Simulation summary

* Cu2ZnSnS4 in I-4, temperature: 300, grain: 20: Boltzmann equation in PBEsol mean lattice thermal conductivity at 300 K by the Boltzmann equation in PBEsol 12.22 W/(m K), lattice thermal conductivity in its worst direction at 300 K by the Boltzmann equation in PBEsol 12.13 W/(m K), ratio of the best direction's lattice thermal conductivity to the worst's at 300 K by the Boltzmann equation in PBEsol 1.02, mean width of the phonons, as a share of their frequency, at 300 K by the Boltzmann equation in PBEsol 1.25 %, share of the lattice thermal conductivity that is tunnelling between modes at 300 K by the Boltzmann equation in PBEsol 0.99 %, mean lattice thermal conductivity in grains of 20 nm at 300 K by the Boltzmann equation in PBEsol 2.31 W/(m K) [measured: thermal conductivity 4.72 W/(m K) (300 K)]
* In₃SnO₆ in R3̄, No. 148: DFT-HSE06 density 6.90 g/cm³, energy above competing phases 124 meV/atom
* Lu2HgO4 in P-3m1: DFT-r2SCAN formation energy -2.86 eV/atom
* Pd₂SbTe in P6̄m2, No. 187: r²SCAN, from the optical spectrum plasma energy of the free electrons 5.53 eV
* Ba3Ga3Si in Imm2: DFT-r2SCAN volume 31.7 Å³/atom
* Nb₂BS in P6₃/mmc, No. 194: DFT-r2SCAN formation energy -1.02 eV/atom
* PdSeO₄ in C2/c, No. 15: r²SCAN+U lattice thermal conductivity along a at 300 K by the Boltzmann equation in r2SCAN+U 6.75 W/(m K), lattice thermal conductivity along b at 300 K by the Boltzmann equation in r2SCAN+U 1.96 W/(m K), lattice thermal conductivity along c at 300 K by the Boltzmann equation in r2SCAN+U 6.66 W/(m K), lattice thermal conductivity in its best direction at 300 K by the Boltzmann equation in r2SCAN+U 7.80 W/(m K), free path beyond which half of the heat is carried at 300 K by the Boltzmann equation in r2SCAN+U 22.9 nm, mean lattice thermal conductivity with one isotope of each element at 300 K by the Boltzmann equation in r2SCAN+U 5.06 W/(m K)
* Ba₇In₃O₂ in Cmmm, No. 65: DFT-r2SCAN ratio of the second-greatest to the greatest of the three principal plasma energies 1, share of sunlight that a flat surface absorbs 52 %, transmittance of daylight through a film 10 nm thick 35 %, plasmonic quality −ε1/ε2 at 633 nm 0.04, reflectance at 633 nm 49 %, contrast of the reflectance between polarisations at 633 nm 4 points